Calculated properties

1. indium gallium oxide (amorphous, 1 In per 2 Ga), metal with the most spin at an O vacancy (charge +1): LAK on r2SCAN geometries (remark: not checked against measurements; a learned potential made the glass; the isotropic part lacks core polarization; such forms are almost never the stable ones; some sites may ionize in a larger cell) max. A_iso(⁶⁹Ga) of 21 sites where that is Ga 4059 MHz, 1σ of the ⁶⁹Ga Fermi-contact hyperfine coupling across 21 sites where that is Ga 856 MHz
2. gallium zinc oxide (amorphous, 5 Ga per 1 Zn), Ga atom (neighbours O at 1.86, 1.87, 1.89 and 1.94 Å; nearest metal Ga at 2.86 Å; 1.79 Å from the defect) at an O vacancy with one H 2.9 Å away (charge 0; as H on metal; the missing O was bonded to 3 Ga; the metals nearest to the vacant site are Ga at 1.7 Å, Ga at 1.8 Å, Ga at 2.2 Å, Ga at 3.4 Å and Ga at 3.4 Å): r²SCAN (remark: not checked against measurements; a learned potential made the glass; this method's Ga and In couplings were 30 to 70% too small in two measured radicals; the isotropic part lacks core polarization; this form is never the stable one in HSE06) isotropic component of the ⁶⁹Ga hyperfine coupling tensor 250 MHz, ⁶⁹Ga principal hyperfine coupling (smallest in magnitude) 219 MHz, intermediate-magnitude principal value of the ⁶⁹Ga hyperfine tensor 226 MHz, ⁶⁹Ga hyperfine tensor eigenvalue of greatest magnitude 305 MHz
3. gallium zinc oxide (amorphous, 1 Ga per 1 Zn), Ga atom (neighbours O at 1.82, 1.93 and 1.95 Å; nearest metal Ga at 2.87 Å; 1.9 Å from the defect) with the most spin in its sphere at an O vacancy holding one H (charge 0; as H on metal; the missing O was bonded to 1 Ga and 3 Zn; nearest metals Zn at 1.8 Å, Zn at 1.9 Å, Ga at 1.9 Å, Ga at 2.9 Å and Zn at 3.0 Å): HSE06 on r2SCAN geometries (remark: not checked against measurements; a learned potential made the glass; it may ionize in a larger cell; this method's Ga and In couplings were 30 to 70% too small in two measured radicals; the isotropic part lacks core polarization; this form is never the stable one in HSE06) isotropic component of the ⁶⁹Ga hyperfine coupling tensor 3901 MHz, ⁶⁹Ga principal hyperfine coupling (smallest in magnitude) 3830 MHz, intermediate-magnitude principal value of the ⁶⁹Ga hyperfine tensor 3831 MHz, ⁶⁹Ga hyperfine tensor eigenvalue of greatest magnitude 4043 MHz
4. amorphous 1:3:2 indium-gallium-zinc oxide, Ga atom (neighbours O at 1.82, 1.83, 1.85 and 1.89 Å; nearest metal In at 3.01 Å; 4.78 Å from the defect) at an O vacancy holding one H (charge 0; as H on metal; the missing O was bonded to 1 In and 2 Ga; nearest metals Ga at 1.8 Å, Ga at 2.0 Å, In at 2.4 Å, Zn at 3.3 Å and In at 3.6 Å): HSE06 on r2SCAN geometries (remark: not checked against measurements; a learned potential made the glass; this method's Ga and In couplings were 30 to 70% too small in two measured radicals; the isotropic part lacks core polarization; this form is never the stable one in HSE06) isotropic component of the ⁶⁹Ga hyperfine coupling tensor 33.9 MHz, ⁶⁹Ga principal hyperfine coupling (smallest in magnitude) 32.2 MHz, intermediate-magnitude principal value of the ⁶⁹Ga hyperfine tensor 33.6 MHz, ⁶⁹Ga hyperfine tensor eigenvalue of greatest magnitude 35.8 MHz
5. amorphous 2:3:1 indium-gallium-zinc oxide, Ga atom (neighbours O at 1.82, 1.87 and 1.89 Å; nearest metal Zn at 2.79 Å; 2.0 Å from the defect) with the most spin in its sphere at an O vacancy (charge +1; the missing O was bonded to 1 In and 2 Ga; nearest metals In at 1.4 Å, Ga at 2.0 Å, Ga at 2.4 Å, In at 3.3 Å and Zn at 3.5 Å): LAK on r2SCAN geometries (remark: not checked against measurements; a learned potential made the glass; the isotropic part lacks core polarization; this form is never the stable one in HSE06) isotropic component of the ⁶⁹Ga hyperfine coupling tensor 1384 MHz, ⁶⁹Ga principal hyperfine coupling (smallest in magnitude) 1317 MHz, intermediate-magnitude principal value of the ⁶⁹Ga hyperfine tensor 1319 MHz, ⁶⁹Ga hyperfine tensor eigenvalue of greatest magnitude 1517 MHz
6. Ga2O3 (amorphous), Ga atom (neighbours O at 1.86, 1.86, 1.97 and 2.01 Å; nearest metal Ga at 2.66 Å; 1.8 Å from the defect) at an O vacancy with one H 3.0 Å away (charge 0; as H on metal; the missing O was bonded to 3 Ga; the metals nearest to the vacant site are Ga at 1.2 Å, Ga at 1.8 Å, Ga at 2.5 Å, Ga at 3.1 Å and Ga at 3.2 Å): LAK on r2SCAN geometries (remark: not checked against measurements; a learned potential made the glass; the isotropic part lacks core polarization; this form is never the stable one in HSE06) isotropic component of the ⁶⁹Ga hyperfine coupling tensor 352 MHz, ⁶⁹Ga principal hyperfine coupling (smallest in magnitude) 318 MHz, intermediate-magnitude principal value of the ⁶⁹Ga hyperfine tensor 324 MHz, ⁶⁹Ga hyperfine tensor eigenvalue of greatest magnitude 414 MHz
7. amorphous 1:3:6 indium-gallium-zinc oxide, Ga atom (neighbours O at 1.81, 1.84, 1.87 and 1.87 Å; nearest metal Zn at 2.84 Å; 4.39 Å from the defect) at an O vacancy holding one H (charge 0; as H on metal; the missing O was bonded to 1 In, 1 Ga and 1 Zn; nearest metals Ga at 2.1 Å, Zn at 2.2 Å, In at 2.2 Å, Zn at 3.3 Å and Zn at 3.5 Å): r²SCAN (remark: not checked against measurements; a learned potential made the glass; it may ionize in a larger cell; this method's Ga and In couplings were 30 to 70% too small in two measured radicals; the isotropic part lacks core polarization; this form is never the stable one in HSE06) isotropic component of the ⁶⁹Ga hyperfine coupling tensor 82.5 MHz, ⁶⁹Ga principal hyperfine coupling (smallest in magnitude) 79.9 MHz, intermediate-magnitude principal value of the ⁶⁹Ga hyperfine tensor 80.2 MHz, ⁶⁹Ga hyperfine tensor eigenvalue of greatest magnitude 87.4 MHz
8. amorphous 1:4:1 indium-gallium-zinc oxide, Ga atom (neighbours O at 1.83, 1.85, 1.89 and 1.94 Å; nearest metal Ga at 3.13 Å; 4.45 Å from the defect) at an O vacancy (charge +1; the missing O was bonded to 2 Ga and 1 Zn; nearest metals Ga at 1.7 Å, Ga at 2.5 Å, Zn at 2.6 Å, Ga at 2.9 Å and Ga at 3.5 Å): r²SCAN (remark: not checked against measurements; a learned potential made the glass; it may ionize in a larger cell; this method's Ga and In couplings were 30 to 70% too small in two measured radicals; the isotropic part lacks core polarization; this form is never the stable one in HSE06) isotropic component of the ⁶⁹Ga hyperfine coupling tensor 183 MHz, ⁶⁹Ga principal hyperfine coupling (smallest in magnitude) 179 MHz, intermediate-magnitude principal value of the ⁶⁹Ga hyperfine tensor 179 MHz, ⁶⁹Ga hyperfine tensor eigenvalue of greatest magnitude 191 MHz
9. low-density amorphous InGaZnO4 (4.75 g/cm³), Ga atom (neighbours O at 1.85, 1.87 and 1.90 Å; nearest metal Ga at 3.23 Å; 2.91 Å from the defect) with the most spin in its sphere at an O vacancy holding one H (charge 0; as H on metal; the missing O was bonded to 2 In, 1 Ga and 1 Zn; nearest metals In at 1.9 Å, In at 2.5 Å, Zn at 2.6 Å, Ga at 2.9 Å and Zn at 3.4 Å): HSE06 on r2SCAN geometries (remark: not checked against measurements; a learned potential made the glass; it may ionize in a larger cell; this method's Ga and In couplings were 30 to 70% too small in two measured radicals; the isotropic part lacks core polarization; this form is never the stable one in HSE06) isotropic component of the ⁶⁹Ga hyperfine coupling tensor 2742 MHz, ⁶⁹Ga principal hyperfine coupling (smallest in magnitude) 2685 MHz, intermediate-magnitude principal value of the ⁶⁹Ga hyperfine tensor 2686 MHz, ⁶⁹Ga hyperfine tensor eigenvalue of greatest magnitude 2854 MHz
10. amorphous 3:1:1 indium-gallium-zinc oxide, Ga atom (neighbours O at 1.84, 1.85 and 1.92 Å; nearest metal In at 2.98 Å; 1.63 Å from the defect) with the most spin in its sphere at an O vacancy with one H 2.9 Å away (charge 0; as H on metal; the missing O was bonded to 2 In, 1 Ga and 1 Zn; the metals nearest to the vacant site are Ga at 1.6 Å, In at 2.2 Å, In at 2.3 Å, Zn at 2.4 Å and Ga at 3.2 Å): LAK on r2SCAN geometries (remark: not checked against measurements; a learned potential made the glass; the structure isn't a minimum in HSE06; it may ionize in a larger cell; the isotropic part lacks core polarization; this form is never the stable one in HSE06) isotropic component of the ⁶⁹Ga hyperfine coupling tensor 2648 MHz, ⁶⁹Ga principal hyperfine coupling (smallest in magnitude) 2569 MHz, intermediate-magnitude principal value of the ⁶⁹Ga hyperfine tensor 2572 MHz, ⁶⁹Ga hyperfine tensor eigenvalue of greatest magnitude 2802 MHz
11. gallium zinc oxide (amorphous, 2 Ga per 1 Zn), Ga atom (neighbours O at 1.89, 1.90, 1.92 and 2.31 Å; nearest metal Ga at 2.70 Å; 2.25 Å from the defect) with the most spin in its sphere at an O vacancy holding one H (charge 0; as H on metal; the missing O was bonded to 2 Ga and 1 Zn; nearest metals Zn at 1.7 Å, Ga at 1.8 Å, Ga at 2.2 Å, Zn at 3.8 Å and Zn at 3.8 Å): LAK on r2SCAN geometries (remark: not checked against measurements; a learned potential made the glass; the structure isn't a minimum in HSE06; it may ionize in a larger cell; the isotropic part lacks core polarization; this form is never the stable one in HSE06) isotropic component of the ⁶⁹Ga hyperfine coupling tensor 3397 MHz, ⁶⁹Ga principal hyperfine coupling (smallest in magnitude) 3326 MHz, intermediate-magnitude principal value of the ⁶⁹Ga hyperfine tensor 3331 MHz, ⁶⁹Ga hyperfine tensor eigenvalue of greatest magnitude 3535 MHz
12. amorphous 1:2:1 indium-gallium-zinc oxide, metal with the most spin at an O vacancy holding one H (charge 0; with one electron trapped on metals): HSE06 on r2SCAN geometries (remark: not checked against measurements; a learned potential made the glass; this method's Ga and In couplings were 30 to 70% too small in two measured radicals; the isotropic part lacks core polarization; such forms are almost never the stable ones; some sites may ionize in a larger cell; some sites have a separate and much higher structure than the next lower charge's) isotropic ⁶⁹Ga hyperfine coupling, mean over 11 sites where that is Ga 2340 MHz, lowest isotropic hyperfine constant a_iso for ⁶⁹Ga of 11 sites where that is Ga 1061 MHz, max. A_iso(⁶⁹Ga) of 11 sites where that is Ga 4143 MHz, 1σ of the ⁶⁹Ga Fermi-contact hyperfine coupling across 11 sites where that is Ga 1066 MHz, isotropic ⁶⁹Ga hyperfine coupling (mean over the 7 sites where it's bonded to 3 O) 2122 MHz, isotropic ⁶⁹Ga hyperfine coupling (mean over the 3 sites where it's bonded to 3 O and 1 H) 2531 MHz